Cu2CrSe4 in I-42m, sheet, 2 layers | LDA | ionization potential 4.9 eV
rhombohedral ordered Mg₀.₂Cd₀.₄Hg₀.₄Te in R3m, (112̄0) slab, 6.9-Å-thick slab | r²SCAN | ionization potential 5.4 eV
In2Al3P2As3 in C2, (100) surface, 9.1 Å film | vdW-DF | ionization potential 4.5 eV
hexagonal KLuO₂ in P6₃/mmc, (112̄0) slab, 5.0-Å-thick slab | r2SCAN+D3(BJ)-ATM | ionization potential 3.2 eV
tetragonal MgZrN₂ in I4₁/amd, (1 1 0) slab, 11.0-Å-thick slab | HSE06 | ionization potential 4.4 eV
ScGe2Sb3Te8 in Cm, sheet, 1 layer | r²SCAN (remark: doubtful) | ionization potential 4.7 eV
rhombohedral MgCu₂Se₂ in R3̄m, (112̄0) slab, 15.7-Å-thick slab | r2SCAN+D3(BJ)-ATM | ionization potential 5.0 eV
Pb4O2SBr2 in C2/m, sheet, 2 layers | HLE16 | ionization potential 6.9 eV
monoclinic GaAl₂PSb₂ in Cm, (0 1 0) slab, 10.5-Å-thick slab | r2SCAN+D3(BJ)-ATM | ionization potential 5.2 eV
monoclinic CsZnI₃ in C2/m, (0 0 1) slab, 12.3-Å-thick slab | PBEsol | ionization potential 5.7 eV
SrInClBr2 in P21/m, (010) surface, 14.1 Å film | r²SCAN | ionization potential 5.8 eV
orthorhombic strontium orthogermanate in Fddd, (0 1 0) slab, 10.4-Å-thick slab | r²SCAN | ionization potential 5.4 eV
monoclinic Sn₂PtS₆ in C2/m, freestanding sheet, 1 monolayer | GAM | ionization potential 6.4 eV
rhombohedral trihafnium tetranitride in R3̄m, (101̄1) slab, 14.6-Å-thick slab | HSE03 | ionization potential 5.7 eV
orthorhombic Ga₅NAs₄ in Imm2, (1 0 0) slab, 7.7-Å-thick slab | LDA | ionization potential 5.3 eV
tetragonal ordered In₀.₅Al₀.₅S in I4/mcm, (1 0 0) slab, 11.7-Å-thick slab | r2SCAN+D4 | ionization potential 5.2 eV
Hf3S2SeTe3 in P31m, sheet, 1 layer | r2SCAN+D3(BJ) | ionization potential 4.9 eV
trigonal Nb₃TeI₇ in P3m1, freestanding sheet, 1 monolayer | rev-vdW-DF2 (remark: doubtful) | ionization potential 4.8 eV
monoclinic RbBeI₃ in C2/m, (0 0 1) slab, 6.0-Å-thick slab | r²SCAN | ionization potential 6.1 eV
monoclinic arsenious oxide in C2, freestanding sheet, 4-layer stack | rVV10 | ionization potential 6.1 eV
monoclinic Ca₅As₄P₄ in C2/m, (0 1 0) slab, 12.1-Å-thick slab | r²SCAN | ionization potential 3.8 eV
orthorhombic ordered Cd₀.₂Zn₀.₈S in Imm2, (1 0 0) slab, 7.7-Å-thick slab | r²SCAN | ionization potential 6.3 eV
monoclinic ordered In₀.₆Ga₀.₄P₀.₂As₀.₈ in Cm, (0 1 0) slab, 4.2-Å-thick slab | optPBE-vdW | ionization potential 5.3 eV
BiSeBr, S substituting for Se in a sheet, 1 in 12 | r²SCAN (remark: doubtful) | ionization potential 6.5 eV